Calculated properties

amorphous InGaZnO4 generated with a cooling rate of 270 K/ps, O atom (bonded to 1 In, 1 Ga and 1 Zn; 2.85 Å from the defect) at an O vacancy holding one H (charge +1; as H on metal; the missing O was bonded to 1 In, 1 Ga and 2 Zn; nearest metals Ga at 1.9 Å, Zn at 2.4 Å, Zn at 2.5 Å, In at 2.8 Å and Ga at 3.3 Å) / LAK on r²SCAN geometries (remark: such values missed their lab check; a learned potential made the glass) / ¹⁷O QCC (C_Q) 4.70 MHz